First-principles data

Zn3SnS2Se2 (space group Cmm2, orthorhombic) by MACE-MPA-0 (machine-learned potential) → Voigt–Reuss–Hill shear modulus 10.03 GPa, polycrystalline Young's modulus (Hill) 27.75 GPa, Hill-averaged Poisson ratio 0.383, longitudinal wave speed cL in a polycrystal 3.388 km s⁻¹, vt (polycrystal) 1.474 km s⁻¹, θD^el 171.5 K